(0001) surface of α-Al2O3, hydroxylated with 15.3 bridging OH per nm², reaction O-H* + O-Ta(NtBu)(NEt2)2* → (O)2Ta(NtBu)(NEt2)* + HNEt2 (later ligand exchange; following O-H* + Ta(NtBu)(NEt2)3 → O-Ta(NtBu)(NEt2)2* + HNEt2; the grafted Ta is bonded to one O and two OH of the surface), slab area 1.37 nm² per cell | r2SCAN+rVV10 | zero-point correction to the activation barrier (from the start of the path) -0.09 eV | zero-point correction to the reaction energy to the separated products -0.01 eV